DFT results

Within r2SCAN+rVV10, the face-centered cubic Ag(111)/orthorhombic LaFeO3(110) interface, lattice match 3 (remark: this method failed a lab check: work of separation) is found to have an interfacial work of separation of 0.660 J/m².
Within r2SCAN+rVV10, the body-centered tetragonal In(101)/tetragonal W2B(101) interface, lattice match 3 is found to have an interfacial work of separation of 2.82 J/m², a shortest distance across the interface of 2.42 angstrom and a work function difference (In minus W2B) of -0.428 eV.
the hexagonal VP(10-10)/hexagonal Ti2AlC(0001) interface was studied in r2SCAN+rVV10, where its interfacial work of separation equals 3.84 J/m², its shortest distance across the interface equals 2.30 angstrom and its work function difference (VP minus Ti2AlC) equals 0.100 eV.
Fm-3m Ag(110) on P43212 Cu2S(101) was studied in r2SCAN+rVV10 (remark: this method failed a lab check: work of separation), where its interfacial work of separation equals 1.31 J/m².
Within r2SCAN+rVV10, the antifluorite Ir2P(100)/fcc Cu(100) interface, lattice match 4 is found to have an interfacial work of separation of 3.90 J/m², a shortest distance across the interface of 2.46 angstrom and a work function difference (Ir2P minus Cu) of 0.719 eV.
the fcc Pt(100)/D03 Fe3Al(110) interface, lattice match 3 was studied in r2SCAN+rVV10, where its interfacial work of separation equals 5.28 J/m², its shortest distance across the interface equals 2.47 angstrom and its work function difference (Pt minus Fe3Al) equals 0.981 eV.
Fm-3m NbN(100) on Im-3m W(110), fit 2 was studied in r2SCAN+rVV10, where its interfacial work of separation equals 3.62 J/m², its shortest distance across the interface equals 2.16 angstrom and its work function difference (NbN minus W) equals -1.91 eV.
the tetragonal TlAlF4(001)/rhombohedral Al2O3(11-23) interface was studied in r2SCAN+rVV10, where its interfacial work of separation equals 0.781 J/m², its shortest distance across the interface equals 1.69 angstrom and its interface dipole Δ equals -2.12 eV.
Within r2SCAN+rVV10, Fm-3m KI(100) on P4/mbm RbAlF4(001) is found to have an interfacial work of separation of 0.124 J/m², a shortest distance across the interface of 3.73 angstrom and an interface dipole Δ of 0.600 eV.
Within r2SCAN+rVV10, the trigonal GaPO4(0001)/hexagonal WSe2(0001) interface is found to have an interfacial work of separation of 0.333 J/m², a shortest distance across the interface of 2.75 angstrom and an interface dipole Δ of 0.982 eV.
Within r2SCAN+rVV10, the AlB2-type ThNi2(10-11)/rhombohedral Sr3P2O8(01-12) interface, lattice match 2 (remark: this method failed a lab check: work of separation) is found to have an interfacial work of separation of 1.12 J/m².
the C15 YRh2(100)/perovskite CaSnO3(100) interface was studied in r2SCAN+rVV10 (remark: this method failed a lab check: work of separation), where its interfacial work of separation equals 2.82 J/m².
the bcc Na(110)/trigonal CaMg2Sb2(0001) interface was studied in r2SCAN+rVV10 (remark: this method failed a lab check: work of separation), where its interfacial work of separation equals 0.523 J/m².
Within r2SCAN+rVV10, the cubic NiAl(110)/orthorhombic BaSiO3(001) interface (remark: this method failed a lab check: work of separation) is found to have an interfacial work of separation of 0.782 J/m².
Within r2SCAN+rVV10, the face-centered cubic Ag(111)/monoclinic PbTi3O7(001) interface (remark: this method failed a lab check: work of separation) is found to have an interfacial work of separation of 0.724 J/m².
the hcp Tl(10-10)/tetragonal Pb2ZrTiO6(110) [perovskite (100)] interface was studied in r2SCAN+rVV10 (remark: this method failed a lab check: work of separation), where its interfacial work of separation equals 0.545 J/m².